| compound | space group | functional | lowest zone-centre optic mode frequency (negative when imaginary) [cm⁻¹] |
|---|---|---|---|
| rhombohedral V3C2 | R-3c, No. 167 | HSE06 hybrid DFT | 151.1 |